Computed values

A Va_Zn× center (5-fold site) in Sr2PtZn3Ge4 (P-4m2, tetragonal) (supercell size: 30 atoms, reference: pure elements) was studied in HSE06 hybrid DFT (remark: doubtful: it includes the strain energy of another functional's geometry), where its defect formation energy equals 0.74 eV.